First-principles data

complexation equilibrium [Au(NO₃)(H₂O)₃]²⁺ + NO₃⁻ ⇌ [Au(NO₃)₂(H₂O)₂]⁺ + H₂O in water, ligand, in any protonation state: nitrate; LC-ωPBE-D3(BJ)/SMD//B3LYP-D4 with no outer waters (remark: the same calculation in ωB97M-V/SMD missed its lab check; the method's mean absolute error on like measurements is 10.4 log units); log K for binding at 25 °C: 8.5
ligand substitution reaction [Rh(H₂O)₆]³⁺ + NH₃ → [Rh(NH₃)(H₂O)₅]³⁺ + H₂O in water; PBE0-D3(BJ)/SMD//B3LYP-D4 with 12 explicit outer waters (remark: the same calculation in ωB97M-V/SMD missed its lab check; the method's mean absolute error on like measurements is 3.3 log units); log K for binding at 25 °C: 12.9
[Ce(H₂O)₈]^3+ + C₃H₅O₃^- <=> [Ce(C₃H₅O₃)(H₂O)₇]^2+ + H₂O (aqueous), ligand, in any protonation state: L-lactate; ωB97M-V/C-PCM//B3LYP-D4 with no outer waters (remark: the same calculation in ωB97M-V/SMD missed its lab check); log K for binding at 25 °C: 14.6
the aqueous equilibrium [Ru(C3H4N2)2(H2O)4]³⁺ + C3H4N2 ⇌ [Ru(C3H4N2)3(H2O)3]³⁺ + H2O, ligand, in any protonation state: imidazole; LC-ωPBE-D3(BJ)/SMD//B3LYP-D4 with no outer waters (remark: the same calculation in ωB97M-V/SMD missed its lab check; the method's mean absolute error on like measurements is 10.4 log units); log K for binding at 25 °C: 11.4
reaction [Co(H₂O)₆]²⁺ + C₆H₁₈N₄ ⇌ [Co(C₆H₁₈N₄)(H₂O)₂]²⁺ + 4 H₂O in aqueous solution, ligand, in any protonation state: triethylenetetramine; ωB97M-V/SMD//B3LYP-D4 with 12 explicit outer waters (remark: this method missed its lab check; the method's mean absolute error on like measurements is 2.5 log units); log K for binding at 25 °C: 19.3; standard Gibbs free energy change for the reaction at 25 °C: -110.2 kJ mol⁻¹
the aqueous equilibrium [Co(H2O)6]³⁺ + C3H4N2 ⇌ [Co(C3H4N2)(H2O)5]³⁺ + H2O, ligand, in any protonation state: imidazole; ωB97M-V/SMD//B3LYP-D4 with no outer waters (remark: this method missed its lab check; the method's mean absolute error on like measurements is 9.3 log units; a species may have a lower form); log K for binding at 25 °C: 10.6; standard Gibbs free energy change for the reaction at 25 °C: -60.2 kJ mol⁻¹
aqueous [Ga(C₂O₄)₂(H₂O)₂]⁻ + C₂O₄²⁻ ⇌ [Ga(C₂O₄)₃]³⁻ + 2 H₂O, ligand, in any protonation state: oxalate; LC-ωPBE-D3(BJ)/SMD//B3LYP-D4 with no outer waters (remark: the same calculation in ωB97M-V/SMD missed its lab check; the method's mean absolute error on like measurements is 10.4 log units); log K for binding at 25 °C: 15.6
reaction [Ga(H₂O)₆]³⁺ + C₆H₁₂NO₄⁻ ⇌ [Ga(C₆H₁₂NO₄)(H₂O)₂]²⁺ + 4 H₂O in aqueous solution, ligand, in any protonation state: bicinate; LC-ωPBE-D3(BJ)/SMD//B3LYP-D4 with no outer waters (remark: the same calculation in ωB97M-V/SMD missed its lab check; the method's mean absolute error on like measurements is 10.4 log units); log K for binding at 25 °C: 27.5
binding of C₂O₄²⁻ to [Sn(C₂O₄)(H₂O)₂] in water to give [Sn(C₂O₄)₂]²⁻ and 2 H₂O, ligand, in any protonation state: oxalate; r2SCAN-D4/SMD//B3LYP-D4 with no outer waters (remark: the same calculation in ωB97M-V/SMD missed its lab check; the method's mean absolute error on like measurements is 10.1 log units); log K for binding at 25 °C: 13.0
[Sn(H₂O)₅]²⁺(aq) + NH₂OH(aq) ⇌ [Sn(NH₂OH)(H₂O)₄]²⁺(aq) + H₂O, ligand, in any protonation state: hydroxylamine; ωB97M-V/SMD//B3LYP-D4 with 12 explicit outer waters (remark: this method missed its lab check; the method's mean absolute error on like measurements is 2.5 log units); log K for binding at 25 °C: 0.4; standard Gibbs free energy change for the reaction at 25 °C: -2.4 kJ mol⁻¹
[In(H₂O)₆]^3+ + C₃H₆NO₂^- <=> [In(C₃H₇NO₂)(OH)(H₂O)₄]^2+ + H₂O (aqueous), ligand, in any protonation state: L-alaninate; r2SCAN-D4/SMD//B3LYP-D4 with 12 explicit outer waters (remark: the same calculation in ωB97M-V/SMD missed its lab check; the method's mean absolute error on like measurements is 2.9 log units; a structure keeps a stray imaginary mode); log K for binding at 25 °C: 9.4
aqueous equilibrium [Ce(H2O)9]⁴⁺ + C10H12N2O8⁴⁻ ⇌ [Ce(C10H12N2O8)(H2O)2] + 7 H2O, ligand, in any protonation state: ethylenediaminetetraacetate; ωB97M-V/SMD//B3LYP-D4 with no outer waters (remark: this method missed its lab check; the method's mean absolute error on like measurements is 9.3 log units); log K for binding at 25 °C: 72.7; standard Gibbs free energy change for the reaction at 25 °C: -414.8 kJ mol⁻¹